Calculated properties

monoclinic (P21/c) ZrO2 with Ce on 12.5% of the cation sites, with the dopants filling adjacent cation planes in turn, normal to the polar phase's c axis (stress-free, Zr28Ce4O64 cell) was studied in r²SCAN+rVV10, where its effective coordination number of cerium equals 6.8, its mean bond length around Ce equals 2.260 Å, its effective coordination number of zirconium equals 6.7, its mean bond length around Zr equals 2.148 Å, its effective coordination number of oxygen equals 3.4 and its mean bond length around O equals 2.159 Å.
Within r²SCAN+rVV10, tetragonal (P42/nmc) ZrO2 with Ce on 25% of the cation sites (stress-free, one quasi-random Zr24Ce8O64 cell) is found to have an effective coordination number of cerium of 7.7, a mean bond length around Ce of 2.306 Å, an effective coordination number of zirconium of 6.7, a mean bond length around Zr of 2.164 Å, an effective coordination number of oxygen of 3.4 and a mean bond length around O of 2.196 Å.
cerium-doped tetragonal-phase HfO2 (P42/nmc), doping level 3.12% of cation sites (σ = 0, single SQS configuration, Hf31CeO64) was studied in r²SCAN+rVV10, where its effective coordination number of cerium equals 7.6, its mean bond length around Ce equals 2.286 Å, its effective coordination number of hafnium equals 6.6, its mean bond length around Hf equals 2.140 Å, its effective coordination number of oxygen equals 3.3 and its mean bond length around O equals 2.144 Å.
monoclinic ZrO2 in P21/c symmetry with an Ce fraction of 6.25% on the cation sites, dopants occupying neighbouring cation planes in turn, the planes normal to c of the polar phase (Zr30Ce2O64 supercell, cell shape and volume relaxed to zero stress) was studied in r²SCAN+rVV10, where its effective coordination number of cerium equals 6.8, its mean bond length around Ce equals 2.253 Å, its effective coordination number of zirconium equals 6.7, its mean bond length around Zr equals 2.146 Å, its effective coordination number of oxygen equals 3.4 and its mean bond length around O equals 2.151 Å.
polar orthorhombic (Pca21) HfO2 with Ce on 12.5% of the cation sites ((111) film at -2% biaxial strain, one quasi-random Hf28Ce4O64 cell) was studied in r²SCAN+rVV10, where its effective coordination number of cerium equals 6.8, its mean bond length around Ce equals 2.256 Å, its effective coordination number of hafnium equals 6.8, its mean bond length around Hf equals 2.122 Å, its effective coordination number of oxygen equals 3.4 and its mean bond length around O equals 2.133 Å.
Within r²SCAN+rVV10, cerium-doped HfO2, monoclinic P21/c polymorph, 12.5% cation-site doping (σ = 0, single SQS configuration, Hf28Ce4O64) is found to have an effective coordination number of cerium of 6.7, a mean bond length around Ce of 2.252 Å, an effective coordination number of hafnium of 6.7, a mean bond length around Hf of 2.132 Å, an effective coordination number of oxygen of 3.4 and a mean bond length around O of 2.144 Å.
Within r²SCAN+rVV10, tetragonal (P42/nmc) Hf0.5Zr0.5O2 with Ce on 25% of the cation sites (stress-free, one quasi-random Hf12Zr12Ce8O64 cell) is found to have an effective coordination number of cerium of 7.6, a mean bond length around Ce of 2.309 Å, an effective coordination number of hafnium of 6.5, a mean bond length around Hf of 2.142 Å, an effective coordination number of zirconium of 6.5 and a mean bond length around Zr of 2.155 Å.
polar orthorhombic (Pca21) Hf0.5Zr0.5O2 with Ce on 6.25% of the cation sites ((111) film, 0% biaxial strain, one Hf15Zr15Ce2O64 SQS) was studied in r²SCAN+rVV10, where its effective coordination number of cerium equals 6.7, its mean bond length around Ce equals 2.264 Å, its effective coordination number of hafnium equals 6.8, its mean bond length around Hf equals 2.136 Å, its effective coordination number of zirconium equals 6.7 and its mean bond length around Zr equals 2.148 Å.
Within r²SCAN+rVV10, cerium-doped o-HfO2 (Pbcn), dopant content 6.25% of cation sites (Hf30Ce2O64 SQS supercell, one configuration, matched to the polar phase's (111) plane at +2% biaxial strain, own lowest-energy orientation) is found to have an effective coordination number of cerium of 6.1, a mean bond length around Ce of 2.256 Å, an effective coordination number of hafnium of 5.9, a mean bond length around Hf of 2.093 Å, an effective coordination number of oxygen of 2.9 and a mean bond length around O of 2.100 Å.
Within r²SCAN+rVV10, antipolar orthorhombic (Pbca) Hf0.5Zr0.5O2 with Y on 12.5% of the cation sites, Ce on 6.25% of the cation sites and compensating vacancies on 3.12% of the O sites (stress-free, one quasi-random Hf13Zr13Y4Ce2O62 cell) is found to have an effective coordination number of cerium of 6.4, a mean bond length around Ce of 2.274 Å, an effective coordination number of oxygen of 3.4 and a mean bond length around O of 2.155 Å.
Within r²SCAN+rVV10, polar orthorhombic (Pca21) ZrO2 with Ce on 3.12% of the cation sites (stress-free, one quasi-random Zr31CeO64 cell) is found to have an effective coordination number of cerium of 6.7, a mean bond length around Ce of 2.261 Å, an effective coordination number of zirconium of 6.8, a mean bond length around Zr of 2.148 Å, an effective coordination number of oxygen of 3.4 and a mean bond length around O of 2.149 Å.
antipolar orthorhombic (Pbca) Hf0.5Zr0.5O2 with Ce on 6.25% of the cation sites (stress-free, one quasi-random Hf15Zr15Ce2O64 cell) was studied in r²SCAN+rVV10, where its effective coordination number of cerium equals 6.8, its mean bond length around Ce equals 2.263 Å, its effective coordination number of hafnium equals 6.9, its mean bond length around Hf equals 2.138 Å, its effective coordination number of zirconium equals 6.8 and its mean bond length around Zr equals 2.151 Å.